hexagonal titanium gallium arsenide (Ti2GaAs3) (P-6m2, #187) / DFT (PBE) / a 3.614 angstrom / length of lattice vector c 10.43 angstrom